Compound, Symmetry, System, Method, Remark, Result
sapphire (Al2O3), -, "hydrogen–germanium complex (H_i–Ge_Al), charge +1, spin 1/2, about C1 symmetry, nucleus: O with 3 Al at 1.84 to 1.96 Å and 1 Ge at 1.94 Å, 1.94 Å from the atom with the most spin", PBEsol on HSE06 geometries, this charge is never the stable one, isotropic part of the ¹⁷O hyperfine tensor -133 MHz; A_dip(¹⁷O) (A∥ = A_iso + 2A_dip) -19.6 MHz; ¹⁷O NQCC 2.82 MHz; local spin population from Voronoi analysis 0.124 electrons
quartz (SiO2), "P3221, #154", "vacancy–zirconium complex (VO–ZrSi), charge +1, spin 1/2, about C1 symmetry, nucleus: O with 2 Si at 1.61 Å, 3.77 Å from the atom with the most spin", DD-PBE0 on HSE06 geometries, this charge is never the stable one, isotropic part of the ¹⁷O hyperfine tensor -2.04 MHz; A_dip(¹⁷O) (A∥ = A_iso + 2A_dip) -0.48 MHz; ¹⁷O NQCC -5.26 MHz; local spin population from Voronoi analysis 0.003 electrons
bixbyite In2O3, "Ia-3, #206", "copper atom occupying an indium lattice site (CuIn), charge +1, spin 3/2, on the In site with 6 O at a mean 2.18 Å, about C1 symmetry, nucleus: O with 1 Cu at 2.08 Å and 3 In at 2.16 to 2.22 Å, 2.08 Å from the atom with the most spin", PBEsol on HSE06 geometries, the ground state is unsure; not a gapped ground state in this method, isotropic part of the ¹⁷O hyperfine tensor -12.4 MHz; A_dip(¹⁷O) (A∥ = A_iso + 2A_dip) -8.50 MHz; ¹⁷O NQCC -2.88 MHz; local spin population from Voronoi analysis 0.168 electrons
InGaZnO4, "P2/m, #10", "interstitial fluorine atom (F_i), Ga and Zn ordered in rows, charge +2, spin 3/2, about Cs symmetry, nucleus: O with 1 Ga at 1.90 Å and 2 Zn at 2.03 Å, with the most spin", PBEsol on HSE06 geometries, -, isotropic part of the ¹⁷O hyperfine tensor -8.11 MHz; A_dip(¹⁷O) (A∥ = A_iso + 2A_dip) -23.0 MHz; ¹⁷O NQCC -5.36 MHz; local spin population from Voronoi analysis 0.442 electrons
monoclinic HfO2, -, "gold atom occupying a hafnium lattice site (AuHf), charge -2, spin 1/2, about C1 symmetry, nucleus: O with 4 Hf at 2.10 to 2.29 Å, 4.47 Å from the atom with the most spin", DD-PBE0 on HSE06 geometries, -, isotropic part of the ¹⁷O hyperfine tensor -5.42 MHz; A_dip(¹⁷O) (A∥ = A_iso + 2A_dip) -1.71 MHz; ¹⁷O NQCC -0.69 MHz; local spin population from Voronoi analysis 0.010 electrons
hafnon (HfSiO4), -, "aluminum atom occupying a silicon lattice site (AlSi), charge 0, spin 1/2, about Cs symmetry, nucleus: O with 1 Al at 1.82 Å and 2 Hf at 2.20 to 2.35 Å, with the most spin", DD-PBE0 on HSE06 geometries, "a lower, rearranged state exists", isotropic part of the ¹⁷O hyperfine tensor -49.0 MHz; A_dip(¹⁷O) (A∥ = A_iso + 2A_dip) -127 MHz; ¹⁷O NQCC -14.8 MHz; local spin population from Voronoi analysis 0.860 electrons
ZnO, -, "vacancy–tin complex (VZn–SnZn), charge +2, spin 1, about Cs symmetry, nucleus: O with 3 Zn at 2.00 to 2.02 Å, with the most spin, mean of 2 alike", DD-PBE0 on HSE06 geometries, -, isotropic part of the ¹⁷O hyperfine tensor -25.6 MHz; A_dip(¹⁷O) (A∥ = A_iso + 2A_dip) -63.1 MHz; ¹⁷O NQCC -13.4 MHz; local spin population from Voronoi analysis 0.864 electrons
HfZrO4, "Pc, #7", "interstitial nitrogen atom (N_i), polar orthorhombic phase, Hf and Zr in alternate (001) planes, charge -2, spin 1/2, about C1 symmetry, nucleus: O with 1 Zr at 2.05 Å and 2 Hf at 2.06 to 2.19 Å, 2.44 Å from the atom with the most spin", PBEsol on HSE06 geometries, this charge is never the stable one, isotropic part of the ¹⁷O hyperfine tensor -16.2 MHz; A_dip(¹⁷O) (A∥ = A_iso + 2A_dip) -7.86 MHz; ¹⁷O NQCC 1.05 MHz; local spin population from Voronoi analysis 0.050 electrons
alpha-quartz GeO2, "P3121, #152", "boron atom occupying a germanium lattice site (BGe), charge +1, spin 1, about C1 symmetry, nucleus: O with 1 B at 1.38 Å and 1 Ge at 1.76 Å, 2.38 Å from the atom with the most spin", DD-PBE0 on HSE06 geometries, "a lower, rearranged state exists", isotropic part of the ¹⁷O hyperfine tensor -5.23 MHz; A_dip(¹⁷O) (A∥ = A_iso + 2A_dip) 2.30 MHz; ¹⁷O NQCC -7.47 MHz; local spin population from Voronoi analysis 0.052 electrons
monoclinic Ga2O3, -, "magnesium atom occupying a gallium lattice site (MgGa), charge 0, spin 1/2, on the Ga site with 6 O at a mean 2.00 Å, about C1 symmetry, nucleus: O with 2 Ga at 1.92 to 2.09 Å and 1 Mg at 2.15 Å, with the most spin", DD-PBE0 on HSE06 geometries, -, isotropic part of the ¹⁷O hyperfine tensor -53.4 MHz; A_dip(¹⁷O) (A∥ = A_iso + 2A_dip) -131 MHz; ¹⁷O NQCC -14.3 MHz; local spin population from Voronoi analysis 0.888 electrons
sinoite (Si2N2O), -, "titanium atom occupying a silicon lattice site (TiSi), charge -1, spin 1/2, about C1 symmetry, nucleus: O with 1 Si at 1.59 Å and 1 Ti at 1.84 Å, 1.84 Å from the atom with the most spin", PBEsol on HSE06 geometries, -, isotropic part of the ¹⁷O hyperfine tensor 5.86 MHz; A_dip(¹⁷O) (A∥ = A_iso + 2A_dip) 1.22 MHz; ¹⁷O NQCC -2.16 MHz; local spin population from Voronoi analysis 0.013 electrons
GaAs, -, "oxygen atom occupying an arsenic lattice site (OAs), charge 0, spin 1/2, about C3v symmetry, nucleus: O with 3 Ga at 2.01 Å, part of the defect, 3.03 Å from the atom with the most spin", DD-PBE0 on HSE06 geometries, this charge is never the stable one, isotropic part of the ¹⁷O hyperfine tensor -146 MHz; A_dip(¹⁷O) (A∥ = A_iso + 2A_dip) -5.49 MHz; ¹⁷O NQCC 6.68 MHz; local spin population from Voronoi analysis 0.084 electrons
m-ZrO2, -, "native oxygen interstitial (O_i), charge +1, spin 1/2, about C1 symmetry, nucleus: O with 3 Zr at 2.06 to 2.15 Å and 1 O at 2.32 Å, 2.32 Å from the atom with the most spin", HSE06, this charge is never the stable one, isotropic part of the ¹⁷O hyperfine tensor -22.3 MHz; A_dip(¹⁷O) (A∥ = A_iso + 2A_dip) -17.0 MHz; ¹⁷O NQCC 1.07 MHz; EFG asymmetry parameter η 0.45; local spin population from Voronoi analysis 0.097 electrons; integrated s spin density inside the atomic PAW sphere 0.003 electrons